Task: estimate the r²SCAN result for the (10-10) surface of Ti3N in R-3c (ending in Ti3N over Ti3N).
Answer: work function 3.18 eV

Task: estimate the r²SCAN result for AgScGe(112̄1) surface in No. 189 (AgGe termination above Sc).
Answer: work function 4.10 eV

Task: estimate the r²SCAN result for TaRhO₄(101) surface in No. 109 (half a layer of Rh termination above O).
Answer: work function 5.64 eV

Q: What does r²SCAN give for OsSbS(001) surface in No. 14 (Sb termination above S)?
A: The work function is 4.69 eV.

Task: estimate the r²SCAN result for ZnAu₂AgMg₂Sc₂(101) surface in No. 115 (half a layer of AgZn termination above 2 Mg).
Answer: work function 3.50 eV

Task: estimate the r²SCAN result for Ir₂NiBa₃O₉(101̄1) surface in No. 194 (BaO termination above Ni).
Answer: work function 3.15 eV

Q: What does r²SCAN give for Al₃Co₂Fe₃(0001) surface in No. 160 (half a layer of Fe termination above Al, Co and Al)?
A: The work function is 4.23 eV.

Task: estimate the r²SCAN result for the (111) surface of YMgNi4 in F-43m (ending in half a plane of Ni over Mg).
Answer: work function 3.49 eV

Q: What does r²SCAN give for half-Heusler PtScSb(100) surface in No. 216 (half a layer of Pt termination above ScSb)?
A: The work function is 3.88 eV.

Q: What does r²SCAN give for Ga₄Au₃Sr(001) surface in No. 123 (Au termination above 2 Ga, Au and 2 Ga)?
A: The work function is 4.41 eV.

Task: estimate the r²SCAN result for Rh₅Mg₂GeB₂(100) surface in No. 127 (B termination above Rh).
Answer: work function 5.07 eV

Task: estimate the r²SCAN result for Ga₄LaSr(101̄0) surface in No. 191 (2 Ga termination above 2 Ga).
Answer: work function 4.15 eV

Task: estimate the r²SCAN result for Al₂Fe₃Si₄(001) surface in No. 63 (half a layer of Si termination above Al).
Answer: work function 4.86 eV

Task: estimate the r²SCAN result for the (101) surface of Ba2RhPdIn6 in Immm (ending in 2 In over In).
Answer: work function 3.28 eV

Q: What does r²SCAN give for C15 Laves phase Pt₂Ba(111) surface (half a layer of Pt termination above Ba)?
A: The work function is 2.42 eV.

Q: What does r²SCAN+rVV10 give for CdEu₂As₂(001) surface in No. 36 (Cd termination above As)?
A: The work function is 3.77 eV.

Task: estimate the r²SCAN result for RhMgGd₄(110) surface in No. 216 (Mg termination above Rh, 5 Gd and Gd₆Mg₂Rh₂).
Answer: work function 3.29 eV

Task: estimate the r²SCAN+rVV10 result for the (110) surface of Y5AlTe4 in I4/m (ending in Te over Y and Te).
Answer: work function 3.04 eV

Task: estimate the r²SCAN+rVV10 result for the (100) surface of PrSbTe in P4/nmm (ending in PrSbTe over PrSbTe).
Answer: work function 4.35 eV

Q: What does r²SCAN give for Ga₃RhSc₃Ge₂(0001) surface in No. 189 (Ga₃Ge₂ termination above Sc₃Rh)?
A: The work function is 4.98 eV.

Q: What does r²SCAN+rVV10 give for BiAgCa(101̄0) surface in No. 186 (half a layer of Ca termination above AgBi)?
A: The work function is 2.36 eV.

Task: estimate the r²SCAN result for Ga₅CoSm(101) surface in No. 123 (half a layer of Sm termination above Ga).
Answer: work function 3.46 eV

Q: What does r²SCAN give for NiZn₂O₄(011) surface in No. 74 (Zn termination above 3 O)?
A: The work function is 6.84 eV.

Task: estimate the r²SCAN result for In₄IrLa(010) surface in No. 63 (half a layer of In termination above In).
Answer: work function 4.14 eV

Task: estimate the r²SCAN result for Ru₄MnTa₃(011) surface in No. 47 (TaRu termination above TaRu and TaRu).
Answer: work function 4.10 eV

Q: What does r²SCAN give for half-Heusler PtDySb(110) surface (PtDySb termination above PtDySb)?
A: The work function is 3.64 eV.

Q: What does r²SCAN+rVV10 give for the (021) surface of CuTiSn2S5 in Cmc21 (ending in S over S and S)?
A: The work function is 5.64 eV.

Q: What does r²SCAN give for AuCu3-type Sn₃Yb(100) surface (half a layer of Sn termination above YbSn)?
A: The work function is 4.33 eV.

Task: estimate the r²SCAN result for V₈O₁₅(11̄0) surface in No. 2 (half a layer of O termination above half a layer of V, 2 O, V, half a layer of O and O).
Answer: work function 5.63 eV

Task: estimate the r²SCAN+rVV10 result for the (101) surface of Cu2ZnGaTe4 in I-42m (ending in half a plane of Zn over Te).
Answer: work function 4.93 eV

Q: What does r²SCAN give for BiY₂O₂(103) surface in No. 139 (O termination above Y₂Bi)?
A: The work function is 3.56 eV.

Task: estimate the r²SCAN+rVV10 result for Sb₁₆Se₃(101̄19) surface in No. 166 (Sb₁₆Se₃ termination above Sb₁₆Se₃).
Answer: work function 4.32 eV